Task: estimate the HSE06 result for Tc on Zr's site in monoclinic ZrO2 [P21/c] (charge +2, spin 1/2, about C1 symmetry, nucleus: Tc with 7 O at 1.81 to 2.34 Å, part of the defect and with the most spin) (remark: transition-metal guests' couplings missed their lab check; the orbital term is left out, and may be large).
Answer: ⁹⁹Tc dipolar hyperfine constant b (A∥ = a + 2b) 136 MHz

Q: What does HSE06 give for the S_Ge-N_Ge complex in Ge-I (in its lowest form at each charge)?
A: The lowest principal value of the elastic dipole tensor for q = +1, E_F = E_VBM (positive = expansive) is -16.6 eV, the intermediate principal value of the elastic dipole tensor (positive = expansive) for charge state +1, Fermi level at the VBM is -16.6 eV and the maximum eigenvalue of the elastic dipole tensor P_ij for q = +1 and E_F = E_VBM (positive = expansive) is 6.8 eV.